Simulation summary

rock-salt CaO in Fm-3m by PBE → static dielectric constant κ 16.3 [observed: static permittivity = 11.8 (NaCl type)]
AuInSeTe in R3m by PBE → calculated band gap E_g 0.00 eV